Calculated properties

crystal	space group	case	theory	remark	result
ScInN2	R-3m, no. 166	-1.5% [0001] uniaxial strain	HSE03	doubtful: it includes the strain energy of another functional's geometry	E_strain 4.722 meV atom⁻¹
CdGeSb2Se5	P3m1	-1% biaxial strain in the (0001) plane	rev-vdW-DF2	-	E_strain 1.611 meV atom⁻¹; average in-plane stress (tensile positive) -0.949 GPa
spinel cadmium indium oxide	Fd-3m, no. 227	biaxially strained by -2% in the (110) plane	CHGNet 0.3.0 (machine-learned potential)	-	E_strain 5.396 meV atom⁻¹; average in-plane stress (tensile positive) -3.021 GPa
HfTeF2	P4/mmm, no. 123	biaxially strained by -1% in the (001) plane	PET-MAD-S 1.6 (machine-learned potential)	-	E_strain 3.573 meV atom⁻¹; average in-plane stress (tensile positive) -2.448 GPa